thermal ALD of Rh on Rh(111) from Rh(C2H4)2Cp, then HCHO (doses: 10 Pa for 2 s then 100 Pa for 10 s, with 5 s purges) was studied in a mean-field microkinetic model on rev-vdW-DF2 (worse than guessing on published processes) (remark: this model missed its lab check; the model has no sink for the precursor's carbon, so any that stays limits growth; no growth of Rh, with solid C favoured; that may be false, as this functional puts deposition too far uphill), where its net Rh growth per cycle (100 °C) equals 0.00 atoms/nm², its net Rh growth per cycle (200 °C) equals 0.00 atoms/nm², its net Rh growth per cycle (300 °C) equals 0.00 atoms/nm² and its net Rh growth per cycle (400 °C) equals 0.00 atoms/nm².